Calculated properties

| Formula | Symmetry | System | Theory | Remark | Result | measured |
|---|---|---|---|---|---|---|
| C5 Ge3 Si5 Sn3 | Pm | - | r²SCAN | - | enthalpy of formation 0.4 eV/atom | - |
| B2 N1 P1 | Cm | - | PBE | - | direction-averaged hole mass mh (harmonic mean) 0.491 m₀; E_mix (ref. BN and BP, both P63mc) 393.0 meV/atom | - |
| Al4 Cu1 Pt1 | R-3m | neutral V(Al) (10-fold site), 24-site supercell, all Δμ = 0 relative to the elemental phases | PET-OMat-S (machine-learned potential) | - | formation enthalpy 2.2 eV | - |
| TiGeSi | F222 | (110) surface, 6.4 Å film | PBE | - | electronic DOS in a window of about ±0.2 eV centered on the Fermi energy 0.485 states/eV per atom | - |
| Ge1 Hf2 O8 Si1 | I-4 | - | PBE0@PBE | - | computed width of the largest electronic gap close to EF 7.138 eV; computed energy of the lowest unoccupied state relative to the highest occupied state 7.138 eV | - |
| Pb3 Sr2(100) slab | P4/mbm | 12.6 Å thick film | MACE-MPA-0 (machine-learned potential) | - | γ_surf 0.5 J/m^2 | - |
| K2 Nb1 O6 Ta1 | C2 | N(O) (site 1 of 5), on 1 of 18 sublattice sites | PBEsol | - | length of lattice vector a 8.037 Å; b 7.999 Å; cell length c 3.995 Å; avg. dopant–NN distance (2 neighbors) 2.022 Å; relative change in volume per atom 0.884 % | - |
| As2 Be1 Ge1 | R3m | Si(Ge), on 1 of 7 sublattice sites | r²SCAN+D3(BJ) | - | electronic DOS in a window of about ±0.4 eV centered on the Fermi energy 0.040 states/eV per atom | - |
| Mg2 O1 S1 | P4/mmm | - | PBE+D3(BJ) | doubtful: the cell and its end members may not have kept one structure | E_mix (ref. MgO and MgS, both Fm-3m) 367.9 meV/atom | - |
| Pd1 Pt1(100) slab | P4/nmm | 6.9 Å thick film | LDA | - | electronic DOS in a window of about ±0.2 eV centered on the Fermi energy 1.920 states/eV per atom | - |
| N3 Nb2 Ta1(010) slab | Cm | 4.4 Å thick film | r²SCAN | doubtful: it includes the strain energy of another functional's geometry | γ_surf 3.3 J/m^2 | - |
| C1 Si3 | P3m1 | - | r²SCAN | - | electronic DOS in a window of about ±0.4 eV centered on the Fermi energy 0.172 states/eV per atom | - |
| In4 S1 Se1 Te2 | P3m1 | -3% biaxial strain in the (0001) plane | HSEsol | - | computed width of the largest electronic gap close to EF 0.794 eV; computed energy of the lowest unoccupied state relative to the highest occupied state 0.794 eV | - |
| rock-salt BaSe | Fm-3m | neutral H interstitial, 32-atom cell | PBE+D4 | - | computed width of the largest electronic gap close to EF 1.239 eV; computed energy of the lowest unoccupied state relative to the highest occupied state 0.441 eV | undoped BaSe (Fm-3m): band gap = 3.7 eV |
| Al1 Ga1 O3 | R3c | - | PBEsol | - | enthalpy of formation -2.5 eV/atom | - |
| rock-salt HfN(001) slab | Fm-3m | 15.9 Å thick film | PBE | - | γ_surf 1.5 J/m^2 | - |